Calculated properties

| Crystal | Space group | Functional | Volume [A^3/atom] |
|---|---|---|---|
| monoclinic Mg$_{6}$Se$_{5}$S | No. 12 | DFT-HSE06 | 20 |